First-principles data

Ta4N5 [I4/m] by r²SCAN+rVV10 → transparency bandwidth above the lowest plasmon energy 0.00 eV, width of the spectral range with hyperbolic behavior 0.77 eV, C* (CIE L*C*h) 8, L* value 85, CIE a* -3, b* 8